DFT results

| crystal | system | theory | remark | result |
|---|---|---|---|---|
| amorphous InGaZnO<sub>4</sub> (a-InGaZnO<sub>4</sub>) | O atom (bonded to 1 In and 3 Ga; 2.81 Å from the defect) at an O vacancy holding one H (charge +1; as H on metal; the missing O was bonded to 1 In, 1 Ga and 1 Zn; nearest metals Ga at 2.0 Å, In at 2.3 Å, Zn at 2.5 Å, Ga at 2.8 Å and Ga at 3.2 Å) | HSE06 on r2SCAN geometries | such values missed their lab check; a learned potential made the glass | quadrupole coupling C_Q of ¹⁷O 3.00 MHz |
| amorphous In<sub>2</sub>O<sub>3</sub> (a-In<sub>2</sub>O<sub>3</sub>) | O atom (bonded to 4 In at 2.18 to 2.33 Å) (the higher in coupling of 2 such), defect-free quenched configuration #1 | HSE06 on r2SCAN geometries | such values missed their lab check; a learned potential made the glass | quadrupole coupling C_Q of ¹⁷O -1.32 MHz |
| amorphous In-Ga-Zn oxide (In:Ga:Zn = 2:1:1) | O atom (bonded to 2 In and 1 Ga; 2.97 Å from the defect) at an O vacancy holding one H (charge -1; as H on metal; the missing O was bonded to 3 In and 1 Ga; nearest metals In at 1.8 Å, In at 2.4 Å, Ga at 2.6 Å, In at 3.5 Å and In at 3.6 Å) | DFT-r2SCAN | such values missed their lab check; a learned potential made the glass; it may ionize in a larger cell; metals trap two of the electrons, and in HSE06 such forms are almost never as stable as charge +1; includes a lasting rearrangement of the glass | quadrupole coupling C_Q of ¹⁷O 5.05 MHz; field-gradient asymmetry η 0.53 |
| amorphous indium gallium zinc oxide with an atomic ratio of In:Ga:Zn = 1:1:2 | O atom (bonded to 1 In and 2 Zn at 1.91 to 2.09 Å), defect-free quenched configuration #3 | LAK on r2SCAN geometries | such values missed their lab check; a learned potential made the glass | quadrupole coupling C_Q of ¹⁷O 4.11 MHz |
| amorphous indium gallium zinc oxide with an atomic ratio of In:Ga:Zn = 2:2:1 | O atom (bonded to 2 Ga and 1 Zn; 3.52 Å from the defect) at interstitial H (charge -1; as a hydroxyl; nearest metals Zn at 2.5 Å, Ga at 2.5 Å, In at 2.7 Å, Ga at 2.8 Å and Ga at 2.8 Å) | DFT-r2SCAN | such values missed their lab check; a learned potential made the glass; metals trap two of the electrons, and in HSE06 such forms are almost never as stable as charge +1 | quadrupole coupling C_Q of ¹⁷O 4.74 MHz; field-gradient asymmetry η 0.43 |
| amorphous In-Ga oxide (In:Ga = 1:1) | O atom (bonded to 1 In and 2 Ga; 3.00 Å from the defect) at an O vacancy holding one H (charge +1; as H on metal; the missing O was bonded to 1 In and 2 Ga; nearest metals Ga at 1.8 Å, Ga at 2.2 Å, In at 2.5 Å, Ga at 2.8 Å and In at 3.6 Å) | DFT-r2SCAN | such values missed their lab check; a learned potential made the glass | quadrupole coupling C_Q of ¹⁷O 5.25 MHz; field-gradient asymmetry η 0.41 |
| a-InGaO (In:Ga = 3:1) | O atom (bonded to 4 In at 2.13 to 2.27 Å), defect-free quenched configuration #4 | LAK on r2SCAN geometries | such values missed their lab check; a learned potential made the glass | quadrupole coupling C_Q of ¹⁷O -0.79 MHz |
| a-InZnO (In:Zn = 1:5) | O atom (bonded to 4 Zn at 1.93 to 1.99 Å), defect-free quenched configuration #2 | DFT-r2SCAN | such values missed their lab check; a learned potential made the glass | quadrupole coupling C_Q of ¹⁷O 1.58 MHz; field-gradient asymmetry η 0.79 |
| amorphous indium gallium zinc oxide with an atomic ratio of In:Ga:Zn = 4:2:3 | O atom (bonded to 1 In and 2 Zn; to 1 In and 3 Zn without the defect; 2.32 Å from the defect) at an O vacancy (charge +2; the missing O was bonded to 2 In, 1 Ga and 1 Zn; nearest metals Zn at 1.8 Å, Ga at 2.5 Å, In at 2.6 Å, In at 2.7 Å and Zn at 3.5 Å) | HSE06 on r2SCAN geometries | such values missed their lab check; a learned potential made the glass; the structure isn't a minimum in HSE06 | quadrupole coupling C_Q of ¹⁷O 4.53 MHz |
| amorphous In-Zn oxide (In:Zn = 1:2) | O atom (bonded to 1 In and 3 Zn; 3.92 Å from the defect) at an O vacancy (charge 0; the missing O was bonded to 2 In and 2 Zn; nearest metals In at 1.5 Å, Zn at 1.9 Å, In at 2.6 Å, Zn at 3.0 Å and Zn at 3.0 Å) | DFT-r2SCAN | such values missed their lab check; a learned potential made the glass | quadrupole coupling C_Q of ¹⁷O -2.82 MHz; field-gradient asymmetry η 0.57 |
| amorphous indium gallium zinc oxide with an atomic ratio of In:Ga:Zn = 3:1:1 | O atom (bonded to 3 In and 1 Ga; 3.12 Å from the defect) at interstitial H (charge -1; as a hydroxyl; nearest metals In at 2.7 Å, In at 2.7 Å, In at 2.9 Å, In at 3.0 Å and Ga at 3.0 Å) | HSE06 on r2SCAN geometries | such values missed their lab check; a learned potential made the glass; metals trap two of the electrons, and in HSE06 such forms are almost never as stable as charge +1; the sign means little, as η is near 1 | quadrupole coupling C_Q of ¹⁷O -1.57 MHz |
| amorphous indium gallium zinc oxide with an atomic ratio of In:Ga:Zn = 1:3:2 | O atom (bonded to 1 In, 1 Ga and 1 Zn; 3.29 Å from the defect) at an O vacancy holding one H (charge -1; as H on metal; the missing O was bonded to 2 In and 1 Ga; nearest metals In at 1.4 Å, In at 1.8 Å, Ga at 2.3 Å, Zn at 3.4 Å and Zn at 3.4 Å) | LAK on r2SCAN geometries | such values missed their lab check; a learned potential made the glass; metals trap two of the electrons, and in HSE06 such forms are almost never as stable as charge +1 | quadrupole coupling C_Q of ¹⁷O 4.11 MHz |
| amorphous indium gallium zinc oxide with an atomic ratio of In:Ga:Zn = 10:1:1 | O atom (bonded to 3 In and 1 Ga; 3.53 Å from the defect) at interstitial H (charge -1; as H on metal; nearest metals In at 1.8 Å, In at 2.1 Å, In at 2.8 Å, In at 2.8 Å and In at 2.8 Å) | DFT-r2SCAN | such values missed their lab check; a learned potential made the glass; usually not the lowest form at this charge | quadrupole coupling C_Q of ¹⁷O 2.26 MHz; field-gradient asymmetry η 0.11 |
| amorphous indium gallium zinc oxide with an atomic ratio of In:Ga:Zn = 1:2:1 | O atom (neighbours Ga at 1.87 Å (which has 4 O), Ga at 2.07 Å (5 O), Zn at 2.20 Å (5 O), In at 2.21 Å (5 O); 3.01 Å from the defect) at interstitial H (charge -1; as H on metal; nearest metals Zn at 1.6 Å, In at 2.2 Å, Ga at 2.2 Å, Ga at 3.3 Å and Zn at 3.6 Å) | LAK on r2SCAN geometries | such values missed their lab check; a learned potential made the glass; usually not the lowest form at this charge; includes a lasting rearrangement of the glass | quadrupole coupling C_Q of ¹⁷O 3.25 MHz; field-gradient asymmetry η 0.83 |
| amorphous indium gallium zinc oxide with an atomic ratio of In:Ga:Zn = 3:1:2 | O atom (bonded to 3 In and 1 Zn at 1.91 to 2.24 Å), defect-free quenched configuration #4 | DFT-r2SCAN | such values missed their lab check; a learned potential made the glass | quadrupole coupling C_Q of ¹⁷O 2.44 MHz; field-gradient asymmetry η 0.33 |
| amorphous indium gallium zinc oxide with an atomic ratio of In:Ga:Zn = 2:1:2 | O atom (bonded to 1 In, 1 Ga and 1 Zn; 1.57 Å from the defect) at interstitial H (charge -1; as a hydroxyl; nearest metals Zn at 2.3 Å, Ga at 2.5 Å, Ga at 2.5 Å, Zn at 2.6 Å and Zn at 2.8 Å) | LAK on r2SCAN geometries | such values missed their lab check; a learned potential made the glass; metals trap two of the electrons, and in HSE06 such forms are almost never as stable as charge +1 | quadrupole coupling C_Q of ¹⁷O -3.30 MHz |
| amorphous indium gallium zinc oxide with an atomic ratio of In:Ga:Zn = 1:1:4 | O atom (bonded to 1 In and 3 Zn at 1.95 to 2.09 Å), defect-free quenched configuration #3 | HSE06 on r2SCAN geometries | such values missed their lab check; a learned potential made the glass | quadrupole coupling C_Q of ¹⁷O 4.51 MHz |
| amorphous indium gallium zinc oxide with an atomic ratio of In:Ga:Zn = 2:3:1 | O atom (bonded to 3 In at 2.05 to 2.21 Å), defect-free quenched configuration #1 | DFT-r2SCAN | such values missed their lab check; a learned potential made the glass | quadrupole coupling C_Q of ¹⁷O 5.44 MHz; field-gradient asymmetry η 0.70 |
| amorphous Ga-Zn oxide (Ga:Zn = 5:1) | O atom (bonded to 2 Ga and 1 Zn; to 3 Ga and 1 Zn without the defect; 2.62 Å from the defect) at interstitial H (charge -1; as H on metal; nearest metals Ga at 1.6 Å, Ga at 2.5 Å, Ga at 2.8 Å, Ga at 3.0 Å and Ga at 3.3 Å) | DFT-r2SCAN | such values missed their lab check; a learned potential made the glass; usually not the lowest form at this charge | quadrupole coupling C_Q of ¹⁷O 4.99 MHz; field-gradient asymmetry η 0.42 |
| a-InZnO (In:Zn = 1:3) | O atom (bonded to 1 In and 3 Zn at 1.95 to 2.11 Å), defect-free quenched configuration #4 | r2SCAN with semicore states | such values missed their lab check; a learned potential made the glass | quadrupole coupling C_Q of ¹⁷O -1.72 MHz |
| amorphous In-Zn oxide (In:Zn = 2:1) | O atom (bonded to 4 In at 2.13 to 2.38 Å), defect-free, quenched sample 2 | r2SCAN with semicore states | such values missed their lab check; a learned potential made the glass | quadrupole coupling C_Q of ¹⁷O 1.81 MHz |